First-principles data

Al2Ga2Sb3As in Amm2; PBE (remark: doubtful: the gap is so narrow that the bands may be inverted); m_h* (harmonic average over directions) 0.062 m0